Calculated properties

When an O atom (bonded to 4 In; 2.84 Å from the defect) at interstitial H (charge -1; as a hydroxyl; nearest metals In at 2.5 Å, In at 2.6 Å, In at 2.7 Å, In at 2.8 Å and In at 2.9 Å) in amorphous In2O3 is calculated with DFT-r2SCAN (remark: not checked against measurements; a learned potential made the glass; it may ionize in a larger cell; metals trap two of the electrons, and in HSE06 such forms are almost never as stable as charge +1; includes a lasting rearrangement of the glass; without the cell's charged background, about 0.2 eV higher per unit of positive charge; with the core hole its sign may differ), the initial-state O 1s binding-energy shift (relative to its element's mean in the defect-free film) is -0.05 eV and the initial-state O 1s binding-energy shift (relative to the same atom without the defect) is 0.06 eV. When an O atom (bonded to 1 Ga and 2 Zn; 3.25 Å from the defect) at an O vacancy (charge +2; the missing O was bonded to 3 Ga; nearest metals Ga at 1.8 Å, Ga at 1.8 Å, Ga at 2.3 Å, Zn at 3.3 Å and Zn at 3.4 Å) in amorphous Ga-Zn mixed oxide with a molar Ga-to-Zn ratio of 1:1 is calculated with DFT-r2SCAN (remark: not checked against measurements; a learned potential made the glass; includes a lasting rearrangement of the glass; without the cell's charged background, about 0.2 eV higher per unit of positive charge; with the core hole its sign may differ), the initial-state O 1s binding-energy shift (relative to its element's mean in the defect-free film) is -0.29 eV and the initial-state O 1s binding-energy shift (relative to the same atom without the defect) is 0.08 eV. When an O atom (neighbours Ga at 1.79 Å (which has 4 O), Ga at 1.91 Å (5 O), In at 2.11 Å (5 O), In at 2.51 Å (6 O); 2.61 Å from the defect) at interstitial H (charge -1; as H on metal; nearest metals Ga at 1.6 Å, In at 2.5 Å, Ga at 2.7 Å, Ga at 2.8 Å and In at 3.5 Å) in amorphous In-Ga mixed oxide with a molar In-to-Ga ratio of 1:2 is calculated with DFT-r2SCAN (remark: not checked against measurements; a learned potential made the glass; usually not the lowest form at this charge; includes a lasting rearrangement of the glass; without the cell's charged background, about 0.2 eV higher per unit of positive charge; with the core hole its sign may differ), the initial-state O 1s binding-energy shift (relative to its element's mean in the defect-free film) is 0.11 eV and the initial-state O 1s binding-energy shift (relative to the same atom without the defect) is 0.29 eV. When an O atom (bonded to 3 In; 3.52 Å from the defect) at interstitial H (charge -1; as H on metal; nearest metals In at 1.8 Å, In at 2.6 Å, In at 2.9 Å, In at 3.0 Å and In at 3.1 Å) in amorphous In-Ga-Zn oxide (In:Ga:Zn = 10:1:1) is calculated with DFT-r2SCAN (remark: not checked against measurements; a learned potential made the glass; the structure isn't a minimum in HSE06; usually not the lowest form at this charge; without the cell's charged background, about 0.2 eV higher per unit of positive charge; with the core hole its sign may differ), the initial-state O 1s binding-energy shift (relative to its element's mean in the defect-free film) is -0.20 eV and the initial-state O 1s binding-energy shift (relative to the same atom without the defect) is 0.13 eV. When an O atom (bonded to 4 Zn; 3.61 Å from the defect) at an O vacancy holding one H (charge +1; as H on metal; the missing O was bonded to 1 In, 1 Ga and 2 Zn; nearest metals Ga at 1.8 Å, Zn at 2.2 Å, In at 2.5 Å, Zn at 2.9 Å and Ga at 3.2 Å) in non-crystalline In–Ga–Zn oxide with [In]:[Ga]:[Zn] = 1:1:2 is calculated with DFT-r2SCAN (remark: not checked against measurements; a learned potential made the glass; without the cell's charged background, about 0.2 eV higher per unit of positive charge; with the core hole its sign may differ), the initial-state O 1s binding-energy shift (relative to its element's mean in the defect-free film) is 0.35 eV and the initial-state O 1s binding-energy shift (relative to the same atom without the defect) is 0.06 eV. When an O atom (bonded to 2 In and 2 Zn; 3.75 Å from the defect) at an O vacancy with one H 2.5 Å away (charge -1; as H on metal; the missing O was bonded to 2 In and 2 Zn; the metals nearest to the vacant site are In at 1.6 Å, In at 1.9 Å, In at 2.5 Å, Zn at 2.5 Å and Zn at 2.8 Å) in non-crystalline In–Ga–Zn oxide with [In]:[Ga]:[Zn] = 5:1:6 is calculated with DFT-r2SCAN (remark: not checked against measurements; a learned potential made the glass; it may ionize in a larger cell; metals trap two of the electrons, and in HSE06 such forms are almost never as stable as charge +1; includes a lasting rearrangement of the glass; without the cell's charged background, about 0.2 eV higher per unit of positive charge; with the core hole its sign may differ), the initial-state O 1s binding-energy shift (relative to its element's mean in the defect-free film) is -0.35 eV and the initial-state O 1s binding-energy shift (relative to the same atom without the defect) is -0.10 eV. When an O atom (of a hydroxyl; neighbours Zn at 2.07 Å (which has 4 O), Zn at 2.07 Å (4 O), In at 2.45 Å (4 O); H at 0.971 Å; 0.97 Å from the defect) at interstitial H (charge -1; as a hydroxyl; nearest metals Zn at 2.4 Å, Zn at 2.4 Å, Ga at 2.8 Å, In at 2.9 Å and Ga at 3.0 Å) in non-crystalline In–Ga–Zn oxide with [In]:[Ga]:[Zn] = 2:1:1 is calculated with DFT-r2SCAN (remark: not checked against measurements; a learned potential made the glass; it may ionize in a larger cell; metals trap two of the electrons, and in HSE06 such forms are almost never as stable as charge +1; without the cell's charged background, about 0.2 eV higher per unit of positive charge; with the core hole its sign may differ), the initial-state O 1s binding-energy shift (relative to its element's mean in the defect-free film) is -0.09 eV and the initial-state O 1s binding-energy shift (relative to the same atom without the defect) is 0.05 eV. When an O atom (bonded to 3 Ga; 3.76 Å from the defect) at an O vacancy holding two H (charge +2; as one H on metal and a hydroxyl; the missing O was bonded to 3 Ga; nearest metals Ga at 1.7 Å, Ga at 2.1 Å, Ga at 2.9 Å, Ga at 3.3 Å and Ga at 3.4 Å) in amorphous form of Ga2O3 is calculated with DFT-r2SCAN (remark: not checked against measurements; a learned potential made the glass; without the cell's charged background, about 0.2 eV higher per unit of positive charge; with the core hole its sign may differ), the initial-state O 1s binding-energy shift (relative to its element's mean in the defect-free film) is -0.09 eV and the initial-state O 1s binding-energy shift (relative to the same atom without the defect) is 0.09 eV.